Rb4CdPu3O12 [Im-3m] / r2SCAN+U / average atomic basin volume of rubidium from Bader analysis: 22.1 Å^3 / average atomic basin volume of cadmium from Bader analysis: 15.1 Å^3 / average atomic basin volume of plutonium from Bader analysis: 13.8 Å^3 / average atomic basin volume of oxygen from Bader analysis: 14.3 Å^3
ordered Cs0.5Rb0.5CdF3 [P4/mmm] / DFT-r2SCAN / average atomic basin volume of cesium from Bader analysis: 31.7 Å^3 / average atomic basin volume of rubidium from Bader analysis: 25.5 Å^3 / average atomic basin volume of cadmium from Bader analysis: 13.8 Å^3 / average atomic basin volume of fluorine from Bader analysis: 15.1 Å^3
LiTlOs2O8 [C2/m] / DFT-r2SCAN / average atomic basin volume of lithium from Bader analysis: 3.1 Å^3 / average atomic basin volume of thallium from Bader analysis: 28.4 Å^3 / average atomic basin volume of osmium from Bader analysis: 13.5 Å^3 / average atomic basin volume of oxygen from Bader analysis: 16.8 Å^3
SrFeAl9 [P63/mmc] / DFT-r2SCAN / average atomic basin volume of strontium from Bader analysis: 19.3 Å^3 / average atomic basin volume of iron from Bader analysis: 33.9 Å^3 / average atomic basin volume of aluminum from Bader analysis: 16.0 Å^3
BaPd2In [P63/mmc] / DFT-r2SCAN / average atomic basin volume of barium from Bader analysis: 29.5 Å^3 / average atomic basin volume of palladium from Bader analysis: 25.0 Å^3 / average atomic basin volume of indium from Bader analysis: 24.7 Å^3
LuNi2Si2 [I4/mmm] / DFT-r2SCAN / average atomic basin volume of lutetium from Bader analysis: 13.8 Å^3 / average atomic basin volume of nickel from Bader analysis: 13.7 Å^3 / average atomic basin volume of silicon from Bader analysis: 15.1 Å^3
CoPt2 [P-3m1] / DFT-r2SCAN / average atomic basin volume of cobalt from Bader analysis: 10.4 Å^3 / average atomic basin volume of platinum from Bader analysis: 16.0 Å^3
MnPd7Te2 [I4/mmm] / DFT-r2SCAN / average atomic basin volume of manganese from Bader analysis: 11.1 Å^3 / average atomic basin volume of palladium from Bader analysis: 17.7 Å^3 / average atomic basin volume of tellurium from Bader analysis: 21.6 Å^3